Simulation summary

Within HSE06, on the structure from r²SCANh, of the electrons alone, at long wavelengths, LuCuS2 (P3m1) is found to have a n (HSE06) of 2.576 and a HSE06-calculated refractive-index anisotropy Δn of 0.053.